We ran DFT (r2SCAN) on YGaSe$_{3}$ (Pnma, no. 62) and found that its E$_{f}$ is -1.3 eV/atom.
We ran DFT (r2SCAN) on Ba3GeBr2 (Immm) and found that its E$_{f}$ is -1.7 eV/atom.
When Co$_{2}$NiCu$_{2}$ (C2/m, no. 12) is calculated with DFT (r2SCAN), the computed bandgap energy is 0.0 eV.
When Sc$_{4}$IrCoPt$_{2}$ (R$\bar{3}$m, no. 166) is calculated with PBEsol+DMFT, the computed bandgap energy is 0.0 eV.